First-principles data

crystal  symmetry  system  method  result
CaRhNiGa2  I-4m2  -  r2SCAN+rVV10  volume 17.1 Å³/atom
ZrTa₂Mo  P4/mmm, tetragonal  -  r2SCAN  resistivity times mean free path, ρλ (in the basal plane) 6.189 10⁻¹⁶ Ω m²; resistivity times mean free path, ρλ (along c) 11.03 10⁻¹⁶ Ω m²
Nb₂PtAl₃  Cmmm, orthorhombic  (001) biaxial strain, ε = +1%  HSE06  volume 16.0 Å³/atom
LaZnGa  Ima2, orthorhombic  lattice fixed to that of LaZnAl  rev-vdW-DF2  computed band gap 0.00 eV